Simulation summary

compound; system; theory; remark; result
vacuum-separated ZrO2 (010) slab containing 6 cation planes and constructed from the non-centrosymmetric orthorhombic structure (space group Pca2_1); polar axis along c, 1 HF adsorbed on each surface per 27 Å² cell; r2SCAN+rVV10; not checked against measurements; "effective coordination number in cation layer 1 (counted from the surface, mean of both faces) 5.9; effective coordination number in cation layer 2 (counted from the surface, mean of both faces) 6.8; effective coordination number in cation layer 3 (counted from the surface, mean of both faces) 6.8"
a free-standing (-111) film of 5 cation layers cut from monoclinic (P21/c) HfO2; with 1 HCl taken up on each face per 44 Å² cell; r2SCAN+rVV10; not checked against measurements; "effective coordination number in cation layer 1 (counted from the surface, mean of both faces) 6.3; effective coordination number in cation layer 2 (counted from the surface, mean of both faces) 6.8; effective coordination number in cation layer 3 (counted from the surface, mean of both faces) 6.8"
a free-standing (100) film of 4 cation layers cut from antipolar orthorhombic (Pbca) Hf0.5Zr0.5O2; indexed on a 10.0 × 5.2 × 5.1 Å cell, Hf and Zr in alternate planes, bare; r2SCAN+rVV10; not checked against measurements; "effective coordination number in cation layer 1 (counted from the surface, mean of both faces) 5.4; effective coordination number in cation layer 2 (counted from the surface, mean of both faces) 6.8"